Within r2SCAN, harmonic, V3Ru5CuGe (space group R-3m) is found to have a top of the phonon spectrum by r2SCAN of 340 cm⁻¹, a lowest phonon among the waves that double the cell (negative if imaginary) by r2SCAN of 31 cm⁻¹, a ratio of the lowest phonon gap's upper edge to its lower (1 if there is no gap) by r2SCAN of 1, a root-mean-square displacement of Ge along one axis at 0 K by r2SCAN of 0.0361 Å, a mean frequency of Ge's vibrations by r2SCAN of 199 cm⁻¹ and a mean force constant of Ge by r2SCAN of 184 N/m.